Simulation summary

## K4NiP2 (space group R-3m), on the lattice of K4PtP2
DFT-PBEsol results
calculated band gap: 0.19 eV

## Ti (space group P6/mmm), -0.5% uniaxial strain along [0001]
DFT-r2SCAN results
calculated band gap: 0.00 eV
expt.: unstrained Ti (P63/mmc): band gap = 0 eV (a metal, no gap)